First-principles data

MACE-MPA-0 (machine-learned potential) run on Ge1 Ni2 Si1 [P2₁, No. 4], +1.2% biaxial strain parallel to (001) finished: E(ε) − E(0) = 1.855 meV atom⁻¹, mean in-plane stress σ∥ (positive = tensile) = 2.023 GPa
DFT-LDA run on Pb1 S1 Se1 Sn1 [P4/mmm, No. 123], ε_[110] = +1%, uniaxial finished: E(ε) − E(0) = 1.133 meV atom⁻¹, σ (uniaxial, tension positive) = 1.463 GPa
GGA-PBE run on Bi1 Na1 O6 Ti2 [C2/m, No. 12], -2% biaxial strain parallel to (100) finished: E(ε) − E(0) = 6.089 meV atom⁻¹, mean in-plane stress σ∥ (positive = tensile) = -2.935 GPa
rigid-ion Morse (force field) run on cubic BaSnO₃, ε_[111] = -0.5%, uniaxial finished: E(ε) − E(0) = 0.266 meV atom⁻¹, σ (uniaxial, tension positive) = -1.213 GPa
MACE-MPA-0 (machine-learned potential) run on Hf1 O4 Zr1 [P4̄m2, No. 115], -0.5% biaxial strain parallel to (001) finished: E(ε) − E(0) = 0.980 meV atom⁻¹, mean in-plane stress σ∥ (positive = tensile) = -2.740 GPa
DFT-LDA run on Bi1 In1 Sn1 Te4, two-dimensional crystal, biaxial strain ε∥ = -0.75% finished: E(ε) − E(0) = 0.836 meV atom⁻¹, avg. in-plane σ2D (tension > 0) = -0.805 N/m
GGA-PBEsol run on NaH [Fm-3m], -1% biaxial strain in the (001) plane finished: E(ε) − E(0) = 0.528 meV atom⁻¹, mean in-plane stress σ∥ (positive = tensile) = -0.575 GPa
PET-OMat-S (machine-learned potential) run on W3GeSi5 [Cm], -2% biaxial strain in the (010) plane finished: E(ε) − E(0) = 18.82 meV atom⁻¹, mean in-plane stress σ∥ (positive = tensile) = -11.46 GPa
MACE-MPA-0+D3(BJ) (machine-learned potential) run on HfPtS4 [P2/m], -0.8% uniaxial strain along [001] finished: E(ε) − E(0) = 0.333 meV atom⁻¹, σ (uniaxial, tension positive) = -0.685 GPa
MACE-MPA-0 (machine-learned potential) run on Ge1 N8 Si2 Sn3 [Pm, No. 6], +1.5% biaxial strain parallel to (001) finished: E(ε) − E(0) = 4.115 meV atom⁻¹, mean in-plane stress σ∥ (positive = tensile) = 3.123 GPa
MACE-MPA-0 (machine-learned potential) run on YSc2InN4 [P2/m], +0.75% biaxial strain in the (001) plane finished: E(ε) − E(0) = 1.803 meV atom⁻¹, mean in-plane stress σ∥ (positive = tensile) = 2.987 GPa
WC run on AgReO4 [I41/a], +3.6% biaxial strain in the (100) plane finished: E(ε) − E(0) = 7.372 meV atom⁻¹, mean in-plane stress σ∥ (positive = tensile) = 2.144 GPa
MACE-MPA-0 (machine-learned potential) run on Ba1 O6 Ru2 Sr1 [Amm2, No. 38], ε_[001] = +0.5%, uniaxial finished: E(ε) − E(0) = 0.144 meV atom⁻¹, σ (uniaxial, tension positive) = 0.693 GPa
GFN1-xTB (tight binding) run on WMoS2Se2 [P-6m2], -2.4% biaxial strain in the (0001) plane (remark: doubtful: it relaxed to a cell whose proportions differ from the given one's by over 8%) finished: E(ε) − E(0) = 13.08 meV atom⁻¹, mean in-plane stress σ∥ (positive = tensile) = -5.011 GPa
rev-vdW-DF2 run on Mo4 S1 Te7 [Cm, No. 8], +3% (001) biaxial strain, out-of-plane dimension fixed (remark: doubtful) finished: E(ε) − E(0) = 11.78 meV atom⁻¹
MACE-MPA-0 (machine-learned potential) run on Cd1 Hg5 Te6 [P31m, No. 157], applied [11̄00]–[0001] shear of +1.5% finished: E(ε) − E(0) = 0.289 meV atom⁻¹, tangential stress = 0.167 GPa
GGA-PBE run on In2 O6 W1 [P4₂/mnm, No. 136], +2% (001) biaxial strain, out-of-plane dimension fixed finished: E(ε) − E(0) = 10.67 meV atom⁻¹, mean in-plane stress σ∥ (positive = tensile) = 6.352 GPa
MACE-MPA-0 (machine-learned potential) run on Co5 Ni1 Pd1 [Cm, No. 8], +1% biaxial strain parallel to (001) finished: E(ε) − E(0) = 2.081 meV atom⁻¹, mean in-plane stress σ∥ (positive = tensile) = 2.790 GPa
PET-OMat-S (machine-learned potential) run on Ru3MnO8 [C2/m], -1.5% biaxial strain in the (001) plane finished: E(ε) − E(0) = 4.078 meV atom⁻¹, mean in-plane stress σ∥ (positive = tensile) = -4.079 GPa
GGA-PBE run on Al2 Ga1 In1 O6 [Cm, No. 8], ε = +1% along [100], all other strain components zero finished: E(ε) − E(0) = 0.532 meV atom⁻¹, σ (uniaxial, tension positive) = 1.877 GPa
bond-order (force field) run on Cd2 Te3 Zn1 [P3m1, No. 156], -2.4% biaxial strain parallel to (0001) finished: E(ε) − E(0) = 8.422 meV atom⁻¹, mean in-plane stress σ∥ (positive = tensile) = -1.731 GPa
GGA-PBEsol run on Ba1 Cs2 I6 Sn1 [P4/m, No. 83], +1% (001) biaxial strain, out-of-plane dimension fixed finished: E(ε) − E(0) = 0.967 meV atom⁻¹, mean in-plane stress σ∥ (positive = tensile) = 0.315 GPa
GGA-PBEsol run on wurtzite CdTe, ε_[11̄00] = +0.5%, uniaxial finished: E(ε) − E(0) = 0.087 meV atom⁻¹, σ (uniaxial, tension positive) = 0.204 GPa
Stillinger-Weber (force field) run on wurtzite CdSe, ε_[0001] = -0.5%, uniaxial finished: E(ε) − E(0) = 0.192 meV atom⁻¹, σ (uniaxial, tension positive) = -0.442 GPa
GGA-PBEsol run on Al1 Ga1 In2 N4 [Pc, No. 7], +0.8% biaxial strain parallel to (001) finished: E(ε) − E(0) = 1.579 meV atom⁻¹, mean in-plane stress σ∥ (positive = tensile) = 2.797 GPa
SevenNet-0 (machine-learned potential) run on Ag2 As3 Cs1 In2 [P4̄m2, No. 115], -0.75% biaxial strain parallel to (001) finished: E(ε) − E(0) = 0.335 meV atom⁻¹, mean in-plane stress σ∥ (positive = tensile) = -0.246 GPa
MEAM (force field) run on Ni5 Pd3 [P2/m, No. 10], applied [100]–[010] shear of +1.5% finished: E(ε) − E(0) = 0.707 meV atom⁻¹, tangential stress = 1.196 GPa
PW91 run on MgZn3O4 [Cm], +2% uniaxial strain along [001] finished: E(ε) − E(0) = 1.517 meV atom⁻¹, σ (uniaxial, tension positive) = 2.103 GPa
PET-OMAD-S (machine-learned potential) run on SiC [Amm2], +3% biaxial strain in the (001) plane, other dimensions held finished: E(ε) − E(0) = 24.89 meV atom⁻¹, mean in-plane stress σ∥ (positive = tensile) = 11.43 GPa
PET-OMat-S (machine-learned potential) run on SnSiGe2 [R3m], +1% biaxial strain in the (10-10) plane finished: E(ε) − E(0) = 1.771 meV atom⁻¹, mean in-plane stress σ∥ (positive = tensile) = 1.116 GPa
PET-OMat-S (machine-learned potential) run on Hf3 N6 Nb2 Ti1 [C2/m, No. 12], ε = +3% along [001], all other strain components zero finished: E(ε) − E(0) = 12.12 meV atom⁻¹, σ (uniaxial, tension positive) = 11.14 GPa
WC run on spinel ZnIn2O4 [Fd-3m], -1.2% uniaxial strain along [001] finished: E(ε) − E(0) = 0.745 meV atom⁻¹, σ (uniaxial, tension positive) = -1.514 GPa